Simulation summary

HSE06@PBE gives a (10-10) slab of H6MgSr2 (about 9 Å thick (on the ordered crystal's own axes)) an E_vac − E_VBM of 3.47 eV.